compound	case	theory	remark	¹¹⁵In nuclear quadrupole coupling constant (C_Q) [MHz]	quadrupole asymmetry parameter η
InGaZnO4 (amorphous, quench rate = 3 K/ps)	In atom (bonded to 6 O; 2.78 Å from the defect) at an O vacancy (charge +2; the missing O was bonded to 2 In, 1 Ga and 1 Zn; nearest metals In at 2.0 Å, Zn at 2.1 Å, Ga at 2.3 Å, In at 2.8 Å and In at 2.8 Å)	r2SCAN	such values missed their lab check, which had only other elements; a learned potential made the glass; includes a lasting rearrangement of the glass	325	0.45